Crystal & Case & Method & Remark & p-orbital spin population in the atom's PAW sphere [electrons] \\
\hline
sapphire (Al$_2$O$_3$) & interstitial C atom ($\mathrm{C_{i}}$), charge +3, spin 1/2, about C1 symmetry, nucleus: O with 1 C at 1.38 Å and 3 Al at 1.98 to 2.17 Å, 1.38 Å from the atom with the most spin & HSE06 & a lower, rearranged state exists & 0.040 \\
baddeleyite-type HfO$_2$ & Ru incorporated on the Hf sublattice ($\mathrm{Ru_{Hf}}$), charge +2, spin 1, about C1 symmetry, nucleus: O with 1 Ru at 1.91 Å and 2 Hf at 2.19 Å, 1.91 Å from the atom with the most spin & HSE06 & - & 0.170 \\